Simulation summary

compound, case, method, remark, result
bixbyite In2O3, "Br substituting for O (BrO), spin state with total moment 0 μB for defect charge +3 and 1 μB for defect charge +2", HISS, "a lower electronic state was found; from an extrapolated curve; such barriers missed their lab check, and real ones can be far lower", "classical electron trapping barrier from configuration-coordinate potential energy curves, defect charge +3 before capture 0.05 eV"
c-BN, Pb substituting for B (PbB), hybrid DFT (HSE06), -, "nearest-neighbour Pb–N distance, charge state +1 1.93 Å; off-center displacement of Pb (charge state +1) 0.01 Å; nearest-neighbour Pb–N distance, charge state 0 1.98 Å; off-center displacement of Pb (charge state 0) 0.00 Å"